Simulation summary

Formula, Space group, System, measured, Method, Result
indium gallium telluride InGaTe₂, P2/m, "neutral interstitial O (Oᵢ), 24-site supercell", -, PBE, DOS within ~0.4 eV of EF 0.407 states/eV per atom
rock-salt ZrN, Fm-3m, "neutral N vacancy, 32-atom cell, Zr-rich", -, PBE, energy of formation -0.37 eV
hcp In, P63/mmc, "(0001) surface, 13.2 Å film", -, LDA, DOS within ~0.2 eV of EF 0.487 states/eV per atom
Y2PtZn, P4/mmm, "Ga substituting for Zn, 10% Ga", -, r²SCAN+D3(BJ)-ATM+SOC, DOS within ~0.4 eV of EF 0.532 states/eV per atom
Ru, -, "(0001) slab, 4.3 Å slab", -, PET-MAD-S 1.6 (machine-learned potential), specific surface energy 2.66 J/m^2
Ca-Ag compound CaAg, Cmcm, "neutral Ag vacancy (V_Ag), 24-site supercell", -, r²SCAN, DOS within ~0.4 eV of EF 0.548 states/eV per atom
sodium cadmium chloride Na₂CdCl₄, Pbam, "(010) slab, 11.8 Å slab", -, BLYP, ionisation energy 7.14 eV
In4AlAs2Sb3, Cm, "(010) surface, 4.5 Å film", -, HSE06, ionisation energy 5.38 eV
thallium scandium aluminum fluoride Tl₂ScAlF₈, I4/mmm, -, -, r²SCAN, crystal density 5.572 g/cm3; nearest-neighbor distance averaged over all atoms 2.041 Å; unit cell dimension a 5.404 Å; c-axis lattice parameter 12.91 Å; average distance d_avg from Al to the 6 nearest atoms 1.799 Å; average distance d_avg from Sc to the 6 nearest atoms 2.006 Å
cadmium copper oxide CdCuO₂, P3m1, "substitutional Fe on the Cu site (Fe_Cu) (site 2 of 2), x_Fe = 12.5%", -, PBEsol, DOS within ~0.4 eV of EF 0.542 states/eV per atom; maximum local spin moment 3.188 μ_B
ε-InAu₃, -, "(100) slab, 4.7 Å slab", -, PBEsol, nearest-neighbor distance averaged over all atoms 2.906 Å; distance between the top and bottom atomic planes of the slab 2.498 Å; shortest nearest-neighbor distance 2.869 Å
Al₂GaSb₂As, Imm2, -, -, PBE, atomic volume 27.9 Å³/atom
tantalum molybdenum selenide TaMo₃Se₈, -, "neutral Se vacancy (V_Se) (site 2 of 4) in a sheet, 36-site supercell", -, r²SCAN, DOS within ~0.4 eV of EF 0.419 states/eV per atom
2H-WS2, P63/mmc, -, "formation enthalpy = -259.4 kJ/mol (hexagonal, 298 K)", r²SCAN+rVV10, formation energy from the elements -0.98 eV/atom
SnPb₄SeTe₄, Imm2, -, -, PBE, unit cell dimension a 4.559 Å; cell length b 6.460 Å; c-axis lattice parameter 22.94 Å; crystal density 7.556 g/cm3; nearest-neighbor distance averaged over all atoms 3.145 Å; average distance d_avg from Te to the 6 nearest atoms 3.257 Å
monoclinic Cr₃Se₄, -, -, "ordered moment = 3 μB (for Cr, 4.2 K, Cr II site)", PBE, DOS within ~0.2 eV of EF 0.322 states/eV per atom; spin polarization near the Fermi level 84.67 %; maximum local spin moment 3.208 μ_B